First-principles data

amorphous Ga-Zn oxide (Ga:Zn = 5:1), O atom (bonded to 3 Ga; 3.36 Å from the defect) at interstitial H (charge -1; as a hydroxyl; nearest metals Ga at 2.3 Å, Ga at 2.6 Å, Ga at 2.7 Å, Zn at 3.0 Å and Ga at 3.2 Å) by LAK on r²SCAN geometries (remark: such values missed their lab check; a learned potential made the glass; metals trap two of the electrons; includes a lasting rearrangement of the glass; the sign means little, as η is near 1) → C_Q (e²qQ/h) of ¹⁷O -3.98 MHz
interstitial H near the Al2O3/InP(001) interface, the InP being In-terminated, 9.1 Å into the InP from interface 1, the upper cation-terminated (001) face of InP against Al2O3, bonded to 1 P at charge +1, bonded to 1 In at charge -1 by HSE06 hybrid DFT (remark: one site in one model; its depth differs with its charge; this method missed its lab check; includes rebonding) → mass-weighted displacement ΔQ between charge states +1 and -1 11.3 amu^½ Å
an O vacancy near the interface of amorphous La2O3 on amorphous SiO2, 4.4 Å into the amorphous SiO2 from interface 1, at a site bonded to 2 Si by HSE06 hybrid DFT (remark: one site in one model; includes a wider rearrangement of the stack; not converged with the cell's size; an unsure charge correction; this method missed its lab check) → ε_vert(+2→+1) − E_VBM(a-La2O3) 4.63 eV, ionic relaxation energy in charge state +1 after a vertical transition from charge state +2 2.53 eV, ε_vert(+1→+2) − E_VBM(a-La2O3) 0.20 eV, ionic relaxation energy in charge state +2 after a vertical transition from charge state +1 1.90 eV, mass-weighted displacement ΔQ between charge states +2 and +1 4.2 amu^½ Å
amorphous Ga-Zn oxide (Ga:Zn = 2:1), O atom (neighbours Ga at 1.84 Å (which has 4 O), Ga at 1.90 Å (4 O), Ga at 1.90 Å (5 O)), defect-free, quenched sample 7, 1 eV broadening, energy scale calibrated to ZnO's measured peak by LAK with a full core hole on r²SCAN geometries (remark: not checked against measurements; a learned potential made the glass) → cross section at the 1st of 4 maxima in the O K-edge NEXAFS spectrum 1.03 Mb, σ_peak (O K-edge, 2nd of 4 peaks) 0.98 Mb, O K-edge absorption cross section at the 3rd of 4 peaks 0.64 Mb, σ_abs at the 4th of 4 O K-edge maxima 0.50 Mb
monoclinic HfO2, space group P21/c, with Y on 6.25% and Nb on 6.25% of cation sites, coherent with the (001) plane of the polar phase at +2% biaxial strain, in its own most stable orientation, one SQS supercell (Hf28Y2Nb2O64) by HSE06 on r²SCAN+rVV10 geometries (remark: not checked against measurements) → energy relative to the polar o-phase (Pca2_1) film -86.7 meV per formula unit
HF-modified Ge(100) (1.6 HF nm⁻² added to the bare p(2×2) buckled-dimer surface), recoil ejection of H from the surface, outward normal impulse on the hydrogen atom, bound to 1 surface germanium atom and recessed 0.15 Å from the highest atom, recoil energy 3.278 eV, one trajectory in a 1.28 nm² cell at 0 K by r²SCAN molecular dynamics → ΔE_pot(t = 2.28 fs) 1.04 eV, ΔE_pot(t = 5.35 fs) 2.32 eV, ΔE_pot(t = 9.99 fs) 2.81 eV, ΔE_pot(t = 16.62 fs) 3.02 eV
amorphous indium gallium zinc oxide with an atomic ratio of In:Ga:Zn = 2:1:3, 24 In atoms, pristine, quenched model 4 by r²SCAN with semicore states (remark: such values missed their lab check, which had only other elements; a learned potential made the glass) → average absolute nuclear quadrupole coupling constant C_Q of ¹¹⁵In across all sites 225 MHz, ¹¹⁵In QCC C_Q (mean magnitude over the 11 atoms with an oxygen coordination number of 5) 239 MHz, ¹¹⁵In QCC C_Q (mean magnitude over the 13 atoms with an oxygen coordination number of 6) 214 MHz
clean Si0.25Ge0.75(001)-2×1, band of the Si-Si stretch of SiH2 bonded to two Si (mixed with the Si-Si stretch of SiH3 bonded to Si; motion of the slab's own bonds; one mode per cell) at the reacting site after the step Si2H6(g) → Si2H5* + H* (at the two atoms of one dimer (bare Si and bare Si)), 2.5 nm² cell by r²SCAN+rVV10 (remark: not checked against measurements; the product may have lower forms) → absolute IR intensity A per cell (E-field perpendicular to the surface) 0.3 km/mol
near-interface H_i at the GaAs(110)/HfO2 interface, 5.4 Å into the amorphous HfO2 from interface 1, the upper (110) face of GaAs against HfO2, bonded to 1 O at charge +1, bonded to 2 Hf at charge -1 by HSE06 hybrid DFT (remark: one site in one model; this method missed its lab check) → Fermi level position above the GaAs VBM where the stable charge state changes between +1 and -1 0.14 eV, thermodynamic transition level (+1/-1), energy below the conduction band edge of GaAs 1.11 eV, E(+1/-1) − EV, with EV of amorphous HfO2 3.55 eV, thermodynamic transition level (+1/-1), energy below the conduction band minimum of amorphous HfO2 2.01 eV
bare (110) surface of NiAl, ordered monolayer of the thiol C11H24OS (R-SH → RS* + ½ H2, R = 11-hydroxyundecyl), 3.46 molecules/nm², 2 per cell by r²SCAN+rVV10 on rev-vdW-DF2 geometries (remark: not checked against measurements) → monolayer formation energy per molecule from the uncoated substrate and the vapor (negative values favorable) -2.15 eV, bare-substrate work function 4.86 eV
non-crystalline SnO2, reaction Sn-O + H2O → Sn-OH + H-O of one molecule with one Sn-O bond, single typical site: bond length 2.04 Å, Sn under attack with 7 O neighbors, departing O with 3 Sn neighbors and angles to the bond of 109° and 133° by PBE0-D3(BJ) on r²SCAN+rVV10 geometries (remark: barely checked against measurements; a learned potential made the glass; other bonds change too; probably about 0.2 eV too low, to judge by coupled cluster on molecules; the search is unsure in glasses with a metal; includes the molecule's move from another atom, where it may react more easily) → transition-state energy above the molecule's lowest state beside the bond 1.76 eV
amorphous indium gallium zinc oxide with an atomic ratio of In:Ga:Zn = 3:2:1, In atom (bonded to 7 O at 2.10 to 2.62 Å), pristine, quenched model 4 by LAK on r²SCAN geometries (remark: such values missed their lab check, which had only other elements; a learned potential made the glass) → quadrupole coupling constant C_Q of ¹¹⁵In -317 MHz